Crystal  Symmetry  Theory  Saturation magnetic polarisation Js [T]
cesium protactinium selenide (Cs2PaSe3)  No. 63  r2SCAN+rVV10  0.048
rubidium scandium protactinium sulfide (Rb3Sc3PaS8)  No. 166  r2SCAN+rVV10  0.030